First-principles data

When a Rh9TaPu2(0001) slab (P-3m1) (13.6 Å thick film) is calculated with PBEsol, the electronic DOS in a window of about ±0.2 eV centered on the Fermi energy is 2.893 states/eV per atom.
When substitutional As on the S site (As_S) in KHS (Cmcm) (1-in-8 replacement) is calculated with PBEsol, the ΔE_sub is 2.82 eV.
We ran LDA on an ultrathin sheet of MgPSe3 and found that its VBM depth below vacuum is 6.09 eV.
We ran r²SCAN on substitutional C on the O site (C_O) in ZnLa2O2 (I4/mmm) (1-in-10 replacement) and found that its electronic DOS in a window of about ±0.4 eV centered on the Fermi energy is 0.332 states/eV per atom.
We ran HSE06+D3(BJ) on an ultrathin sheet of PtTaSe3Te (Cm) (2L) and found that its calculated band-gap energy is 0.00 eV.
We ran HSE06 on the (110) surface of TiNbRu2 (P4/mmm) (10.8 Å film) and found that its WF is 4.57 eV.
When a Nb3Ta10(010) slab (P-1) (5.4 Å thick film) is calculated with PBEsol, the WF is 3.93 eV.
We ran r²SCAN on a ZnSrOTe(100) slab (Cmc21) (8.5 Å thick film) and found that its specific surface energy is 0.46 J m⁻².